Simulation summary

We ran PBEsol on r²SCAN geometries on vacancy-mediated migration of Au in NiSi2 (Fm-3m, #225) (substituting for Si, as a complex with a vacant Si site) (remark: not checked against measurements) and found that its solute-vacancy binding energy (positive if they attract) is -0.24 eV. When vacancy-mediated migration of Bi in W2C (P-31m, #162) (substituting for W, as a complex with a vacant W site) is calculated with optB86b-vdW on r²SCAN geometries (remark: not checked against measurements; the host rearranges differently round the pair and the lone vacancy), the solute-vacancy binding energy (positive if they attract) is 2.33 eV. When Fe migration by the vacancy mechanism in MoP (P-6m2) (on P's site, paired with a vacancy of P) is calculated with PBEsol on r²SCAN geometries (remark: not checked against measurements), the solute-vacancy binding energy (positive if they attract) is 0.00 eV. When Pt migration by the vacancy mechanism in Ti2AlC (P63/mmc) (on Al's site, paired with a vacancy of Al) is calculated with DFT-r2SCAN (remark: not checked against measurements), the solute-vacancy binding energy (positive if they attract) is 0.25 eV. When Ru migration by the vacancy mechanism in TiSi2 (Cmcm) (on Ti's site, paired with a vacancy of Ti, axes a < c < b) is calculated with RPBE on r²SCAN geometries (remark: not checked against measurements), the solute-vacancy binding energy (positive if they attract) is 0.10 eV. When vacancy-mediated migration of Ag in HfB2 (P6/mmm, #191) (substituting for Hf, as a complex with a vacant Hf site) is calculated with PBEsol on r²SCAN geometries (remark: not checked against measurements; may not be converged with the cell's size), the solute-vacancy binding energy (positive if they attract) is -0.04 eV. When vacancy-mediated migration of Sn in Mo3Al (Pm-3n, #223) (substituting for Mo, as a complex with a vacant Mo site) is calculated with PBEsol on r²SCAN geometries (remark: not checked against measurements), the solute-vacancy binding energy (positive if they attract) is 1.63 eV. When vacancy-mediated migration of Ag in TiSi (Pnma, #62) (on the Si site, paired with a V_Si, axes b < c < a) is calculated with PBEsol on r²SCAN geometries (remark: not checked against measurements), the solute-vacancy binding energy (positive if they attract) is 0.03 eV. We ran DFT-r2SCAN on Hf migration by the vacancy mechanism in ZrB2 (P6/mmm) (on Zr's site, paired with a vacancy of Zr) (remark: not checked against measurements; may not be converged with the cell's size) and found that its solute-vacancy binding energy (positive if they attract) is 0.03 eV. When vacancy-mediated migration of Mn in ZrSi2 (Cmcm, #63) (substitutional on the Zr site, bound to V_Zr, lattice parameters c < a < b) is calculated with DFT-r2SCAN (remark: not checked against measurements), the solute-vacancy binding energy (positive if they attract) is -0.05 eV. When Zn migration by the vacancy mechanism in Ti2CN (I41/amd) (an ordered alloy, on Ti's site, paired with a vacancy of Ti) is calculated with DFT-r2SCAN (remark: not checked against measurements), the solute-vacancy binding energy (positive if they attract) is -0.06 eV. When vacancy-mediated migration of Ca in TiC (Fm-3m, #225) (substituting for Ti, as a complex with a vacant Ti site) is calculated with optB86b-vdW on r²SCAN geometries (remark: not checked against measurements), the solute-vacancy binding energy (positive if they attract) is 1.61 eV. When vacancy-mediated migration of Cd in TiN (Fm-3m, #225) (substituting for N, as a complex with a vacant N site) is calculated with PBEsol on r²SCAN geometries (remark: not checked against measurements), the solute-vacancy binding energy (positive if they attract) is 0.04 eV. We ran optB86b-vdW on r²SCAN geometries on vacancy-mediated migration of Cu in Ni2Si (Pnma, #62) (Ni sublattice, paired with V_Ni, lattice parameters b < a < c) (remark: not checked against measurements) and found that its solute-vacancy binding energy (positive if they attract) is 0.08 eV. When vacancy-mediated migration of Si in VN (P-6m2, #187) (substituting for N, as a complex with a vacant N site) is calculated with PBEsol on r²SCAN geometries (remark: not checked against measurements; a structure wasn't relaxed in its final electronic state), the solute-vacancy binding energy (positive if they attract) is 0.45 eV. We ran DFT-r2SCAN on vacancy-mediated migration of Bi in NbSi2 (P6222, #180) (substituting for Si, as a complex with a vacant Si site) (remark: not checked against measurements) and found that its solute-vacancy binding energy (positive if they attract) is 0.93 eV. We ran optB86b-vdW on r²SCAN geometries on vacancy-mediated migration of Ir in WSi2 (I4/mmm, #139) (starting from an Ir_Si–V_Si pair, whose minimum-energy arrangement puts Ir on the W sublattice) (remark: not checked against measurements; may not be converged with the cell's size; the host rearranges differently round the pair and the lone vacancy) and found that its solute-vacancy binding energy (positive if they attract) is 0.72 eV. When vacancy-mediated migration of Zr in OsAl (Pm-3m, #221) (starting from an Zr_Os–V_Os pair, whose minimum-energy arrangement puts Zr on the Al sublattice) is calculated with DFT-r2SCAN (remark: not checked against measurements; the host rearranges differently round the pair and the lone vacancy), the solute-vacancy binding energy (positive if they attract) is 0.53 eV. When Ir migration by the vacancy mechanism in ScAl (Pm-3m) (on Sc's site, paired with a vacancy of Sc) is calculated with DFT-r2SCAN (remark: not checked against measurements; may not be converged with the cell's size), the solute-vacancy binding energy (positive if they attract) is 0.15 eV. When Os migration by the vacancy mechanism in IrSi (Pnma) (on Ir's site, paired with a vacancy of Ir, axes b < a < c) is calculated with RPBE on r²SCAN geometries (remark: not checked against measurements), the solute-vacancy binding energy (positive if they attract) is 0.07 eV. We ran DFT-r2SCAN on vacancy-mediated migration of Be in PtAl2 (Fm-3m, #225) (substituting for Al, as a complex with a vacant Al site) (remark: not checked against measurements) and found that its solute-vacancy binding energy (positive if they attract) is 0.01 eV. When vacancy-mediated migration of Si in NbC (Fm-3m, #225) (substituting for C, as a complex with a vacant C site) is calculated with RPBE on r²SCAN geometries (remark: not checked against measurements; the ideal crystal is unstable in this method), the solute-vacancy binding energy (positive if they attract) is -0.02 eV. We ran RPBE on r²SCAN geometries on vacancy-mediated migration of Au in WC (P-6m2, #187) (substituting for W, as a complex with a vacant W site) (remark: not checked against measurements) and found that its solute-vacancy binding energy (positive if they attract) is 1.19 eV. We ran DFT-r2SCAN on vacancy-mediated migration of Be in Mo3Si (Pm-3n, #223) (substituting for Mo, as a complex with a vacant Mo site) (remark: not checked against measurements) and found that its solute-vacancy binding energy (positive if they attract) is 0.06 eV. When vacancy-mediated migration of Zr in AuAl2 (Fm-3m, #225) (substituting for Al, as a complex with a vacant Al site) is calculated with optB86b-vdW on r²SCAN geometries (remark: not checked against measurements), the solute-vacancy binding energy (positive if they attract) is 0.20 eV. We ran RPBE on r²SCAN geometries on Bi migration by the vacancy mechanism in ZrC (Fm-3m) (on C's site, paired with a vacancy of C) (remark: not checked against measurements) and found that its solute-vacancy binding energy (positive if they attract) is 0.22 eV. We ran optB86b-vdW on r²SCAN geometries on vacancy-mediated migration of Hf in Ru2Al3 (I4/mmm, #139) (substituting for Al, as a complex with a vacant Al site) (remark: not checked against measurements; a lower, disordered structure isn't counted) and found that its solute-vacancy binding energy (positive if they attract) is 0.01 eV. When vacancy-mediated migration of Fe in Ti3SiC2 (P63/mmc, #194) (substituting for Si, as a complex with a vacant Si site) is calculated with DFT-r2SCAN (remark: not checked against measurements), the solute-vacancy binding energy (positive if they attract) is -0.02 eV. We ran optB86b-vdW on r²SCAN geometries on vacancy-mediated migration of Li in MoN (Pnma, #62) (on the Mo site, paired with a V_Mo, axes b < c < a) (remark: not checked against measurements; the perfect host can distort, which makes this less sure; a structure wasn't relaxed in its final electronic state) and found that its solute-vacancy binding energy (positive if they attract) is -0.11 eV. We ran RPBE on r²SCAN geometries on vacancy-mediated migration of Zn in RhAl (Pm-3m, #221) (substituting for Rh, as a complex with a vacant Rh site) (remark: not checked against measurements) and found that its solute-vacancy binding energy (positive if they attract) is 0.13 eV. When vacancy-mediated migration of Rh in RuTi (Pm-3m, #221) (substituting for Ru, as a complex with a vacant Ru site) is calculated with PBEsol on r²SCAN geometries (remark: not checked against measurements), the solute-vacancy binding energy (positive if they attract) is 0.08 eV. When vacancy-mediated migration of Mo in Pd2Si (P-62m, #189) (substituting for Pd, as a complex with a vacant Pd site) is calculated with optB86b-vdW on r²SCAN geometries (remark: not checked against measurements), the solute-vacancy binding energy (positive if they attract) is 0.24 eV.